According to rSCAN, NaCu7O4 (C2/m) has an effective mass of electrons of 1.32 m0.

According to DFT-r2SCAN, SrZnSSe (R3m) has an effective mass of electrons of 0.19 m0.

At the PBEsol+D3(BJ) level, Cs2N3I (P4/mbm) shows an effective mass of electrons of 0.73 m0.

At the LDA+U level, ScHI2 (R3m) shows an effective mass of electrons of 1.03 m0.